First-principles data

| Formula | System | Method | Remark | Result |
|---|---|---|---|---|
| perovskite BaZrO3 supercell of 8 formula units with 1 Zr replaced by Sc and 1 H added interstitially | lowest arrangement found, stress-free, space group Pm, pseudocubic axes a ≤ b ≤ c, single domain at 0 K and fixed strain | DFT-PBEsol | not checked against measurements | permittivity between fields of ±1 MV/cm (along b) 53.4; polarization induced by 1 MV/cm (along b, in the stiffer sense) 4.57 μC/cm²; energy density stored at 1 MV/cm (along b, in the stiffer sense) 2.26 J/cm³; polarization induced by 1 MV/cm (along b, in the softer sense) 4.70 μC/cm²; energy density stored at 1 MV/cm (along b, in the softer sense) 2.34 J/cm³ |
| 16-formula-unit rock-salt MgO supercell with 1 Al_Mg and 1 Li_Mg | lowest arrangement found, stress-free, space group I4/mmm, pseudocubic axes a ≤ b ≤ c, single domain at 0 K and fixed strain | r2SCAN+rVV10 with PBEsol's Born charges and ε∞ | not checked against measurements; r2SCAN+rVV10 misses the rise in permittivity seen in real (Be,Mg)O films | permittivity between fields of ±1 MV/cm (along b) 10.1; polarization induced by 1 MV/cm (along b) 0.81 μC/cm²; energy density stored at 1 MV/cm (along b) 0.40 J/cm³ |
| perovskite-type BaTiO3 in which lanthanum replaces 4 of the barium atoms and scandium replaces 4 of the titanium atoms in 8 formula units | one quasi-random cell, stress-free, space group Cc, pseudocubic axes a ≤ b ≤ c, single domain at 0 K and fixed strain | DFT (LDA) | the same calculation in r2SCAN+rVV10 missed its lab check; the field probably drives it into or near another form; the cell is polar, so this may be a frozen ferroelectric's response | permittivity between fields of ±1 MV/cm (along b) 111; polarization induced by 1 MV/cm (along b, in the stiffer sense) 4.42 μC/cm²; energy density stored at 1 MV/cm (along b, in the stiffer sense) 2.15 J/cm³; polarization induced by 1 MV/cm (along b, in the softer sense) 15.12 μC/cm²; energy density stored at 1 MV/cm (along b, in the softer sense) 8.91 J/cm³ |
| perovskite CaTiO3 with 1 Bi and 1 K co-substituted on the Ca site in 8 formula units | lowest arrangement found, stress-free, space group Pm, pseudocubic axes a ≤ b ≤ c, single domain at 0 K and fixed strain | DFT-PBEsol | the same calculation in r2SCAN+rVV10 missed its lab check; the perovskite cell's tilts and polarity may come from its cation order; functionals give different space groups; seems to include a switch that may be irreversible; the cell is polar, so this may be a frozen ferroelectric's response; r2SCAN+rVV10 overestimates undoped CaTiO3's permittivity | permittivity between fields of ±1 MV/cm (along b) 268; polarization induced by 1 MV/cm (along b, in the stiffer sense) 10.05 μC/cm²; energy density stored at 1 MV/cm (along b, in the stiffer sense) 4.46 J/cm³; polarization induced by 1 MV/cm (along b, in the softer sense) 37.26 μC/cm²; energy density stored at 1 MV/cm (along b, in the softer sense) 5.35 J/cm³ |
| SrTiO3–SrHfO3 perovskite superlattice with (110) orientation | 2 and 2 cation planes in turn, stress-free, space group Pc, pseudocubic axes a ≤ b, single domain at 0 K and fixed strain | DFT (LDA) | the same calculation in r2SCAN+rVV10 missed its lab check; the cell is polar, so this may be a frozen ferroelectric's response; omits the quantum motion that keeps real SrTiO3 non-polar | permittivity between fields of ±1 MV/cm (normal to the layers) 61.0; polarization induced by 1 MV/cm (normal to the layers) 5.31 μC/cm²; energy density stored at 1 MV/cm (normal to the layers) 2.64 J/cm³ |
| TiO2 (anatase, 16 f.u.) with W on 1 of the Ti sites and N on 2 of the O sites | lowest arrangement found, stress-free, space group Pm, the ideal anatase cell's axes a ≤ b, single domain at 0 K and fixed strain | DFT (LDA) | the same calculation in r2SCAN+rVV10 missed its lab check | permittivity between fields of ±1 MV/cm (along b) 56.8; polarization induced by 1 MV/cm (along b, in the stiffer sense) 4.93 μC/cm²; energy density stored at 1 MV/cm (along b, in the stiffer sense) 2.46 J/cm³; polarization induced by 1 MV/cm (along b, in the softer sense) 4.96 μC/cm²; energy density stored at 1 MV/cm (along b, in the softer sense) 2.48 J/cm³ |
| BaTiO3–BaSnO3 perovskite superlattice with (111) orientation | 1 and 1 cation planes in turn, stress-free, space group Fm-3m, pseudocubic axes a ≤ b ≤ c, single domain at 0 K and fixed strain | r2SCAN+rVV10 with PBEsol's Born charges and ε∞ | this method missed its lab check | permittivity between fields of ±1 MV/cm (normal to the layers) 29.1; polarization induced by 1 MV/cm (normal to the layers) 2.49 μC/cm²; energy density stored at 1 MV/cm (normal to the layers) 1.25 J/cm³ |
| rock-salt MgO with 2 Ge for Mg and 2 Mg vacancies in 16 formula units | lowest arrangement found, stress-free, space group P4/mmm, pseudocubic axes a ≤ b ≤ c, single domain at 0 K and fixed strain | DFT (LDA) | not checked against measurements; functionals disagree on whether it's polar; r2SCAN+rVV10 misses the rise in permittivity seen in real (Be,Mg)O films | permittivity between fields of ±1 MV/cm (along a) 52.3; polarization induced by 1 MV/cm (along a) 4.54 μC/cm²; energy density stored at 1 MV/cm (along a) 1.56 J/cm³ |
| SrZrO3 perovskite (1 Ca_Zr + 1 O vacancy per 8 f.u.) | lowest arrangement found, stress-free, space group P1, pseudocubic axes a ≤ b ≤ c, single domain at 0 K and fixed strain | DFT (LDA) | not checked against measurements; the cell is polar, so this may be a frozen ferroelectric's response | permittivity between fields of ±1 MV/cm (along a) 40.3; polarization induced by 1 MV/cm (along a, in the stiffer sense) 3.18 μC/cm²; energy density stored at 1 MV/cm (along a, in the stiffer sense) 1.53 J/cm³; polarization induced by 1 MV/cm (along a, in the softer sense) 3.78 μC/cm²; energy density stored at 1 MV/cm (along a, in the softer sense) 1.93 J/cm³ |
| TiO2 (anatase, 16 f.u.) with P on 1 of the Ti sites and N on 1 of the O sites | lowest arrangement found, stress-free, space group P1, the ideal anatase cell's axes a ≤ b, single domain at 0 K and fixed strain | DFT (LDA) | the same calculation in r2SCAN+rVV10 missed its lab check; the cell is polar, so this may be a frozen ferroelectric's response | permittivity between fields of ±1 MV/cm (along b) 44.6; polarization induced by 1 MV/cm (along b, in the stiffer sense) 3.84 μC/cm²; energy density stored at 1 MV/cm (along b, in the stiffer sense) 1.91 J/cm³; polarization induced by 1 MV/cm (along b, in the softer sense) 3.88 μC/cm²; energy density stored at 1 MV/cm (along b, in the softer sense) 1.94 J/cm³ |
| (Nd, Ta) co-doped anatase TiO2 (1 Nd_Ti + 1 Ta_Ti in 16 f.u.) | lowest arrangement found, stress-free, space group Pm, the ideal anatase cell's axes a ≤ b, single domain at 0 K and fixed strain | DFT (LDA) | the same calculation in r2SCAN+rVV10 missed its lab check; functionals disagree on whether it's polar; the cell is polar, so this may be a frozen ferroelectric's response | permittivity between fields of ±1 MV/cm (along b) 66.0; polarization induced by 1 MV/cm (along b) 5.75 μC/cm²; energy density stored at 1 MV/cm (along b) 2.36 J/cm³ |
| (La, W) co-doped anatase TiO2 (2 La_Ti + 1 W_Ti in 16 f.u.) | lowest arrangement found, stress-free, space group P1, the ideal anatase cell's axes a ≤ b, single domain at 0 K and fixed strain | r2SCAN+rVV10 with PBEsol's Born charges and ε∞ | this method missed its lab check; the cell is polar, so this may be a frozen ferroelectric's response | permittivity between fields of ±1 MV/cm (along b) 52.5; polarization induced by 1 MV/cm (along b, in the stiffer sense) 4.44 μC/cm²; energy density stored at 1 MV/cm (along b, in the stiffer sense) 2.19 J/cm³; polarization induced by 1 MV/cm (along b, in the softer sense) 4.68 μC/cm²; energy density stored at 1 MV/cm (along b, in the softer sense) 2.33 J/cm³ |
| perovskite BaTiO3 supercell of 8 formula units with 1 Ti replaced by Al and 1 H added interstitially | lowest arrangement found, stress-free, space group P1, pseudocubic axes a ≤ b ≤ c, single domain at 0 K and fixed strain | DFT-PBEsol | the same calculation in r2SCAN+rVV10 missed its lab check; the cell is polar, so this may be a frozen ferroelectric's response | permittivity between fields of ±1 MV/cm (along a) 133; polarization induced by 1 MV/cm (along a, in the stiffer sense) 11.21 μC/cm²; energy density stored at 1 MV/cm (along a, in the stiffer sense) 5.03 J/cm³; polarization induced by 1 MV/cm (along a, in the softer sense) 12.13 μC/cm²; energy density stored at 1 MV/cm (along a, in the softer sense) 4.19 J/cm³ |
| B1 MgO with 8 substitutional Zn on the Mg sublattice per 16-formula-unit supercell | one quasi-random cell, stress-free, space group P1, pseudocubic axes a ≤ b ≤ c, single domain at 0 K and fixed strain | r2SCAN+rVV10 with PBEsol's Born charges and ε∞ | not checked against measurements; r2SCAN+rVV10 misses the rise in permittivity seen in real (Be,Mg)O films | permittivity between fields of ±1 MV/cm (along b) 14.7; polarization induced by 1 MV/cm (along b, in the stiffer sense) 1.21 μC/cm²; energy density stored at 1 MV/cm (along b, in the stiffer sense) 0.60 J/cm³; polarization induced by 1 MV/cm (along b, in the softer sense) 1.22 μC/cm²; energy density stored at 1 MV/cm (along b, in the softer sense) 0.60 J/cm³ |
| anatase TiO2 with 1 Sc for Ti and 1 Cl for O in 16 formula units | lowest arrangement found, stress-free, space group Pm, the ideal anatase cell's axes a ≤ b, single domain at 0 K and fixed strain | DFT (LDA) | the same calculation in r2SCAN+rVV10 missed its lab check; the cell is polar, so this may be a frozen ferroelectric's response | permittivity between fields of ±1 MV/cm (along b) 57.1; polarization induced by 1 MV/cm (along b) 4.96 μC/cm²; energy density stored at 1 MV/cm (along b) 2.47 J/cm³ |
| CaTiO3–CaZrO3 perovskite superlattice with (111) orientation | 3 and 1 cation planes in turn, stress-free, space group P21/c, pseudocubic axes a ≤ b ≤ c, single domain at 0 K and fixed strain | DFT-PBEsol | the same calculation in r2SCAN+rVV10 missed its lab check; r2SCAN+rVV10 overestimates undoped CaTiO3's permittivity | permittivity between fields of ±1 MV/cm (normal to the layers) 123; polarization induced by 1 MV/cm (normal to the layers) 10.83 μC/cm²; energy density stored at 1 MV/cm (normal to the layers) 5.12 J/cm³ |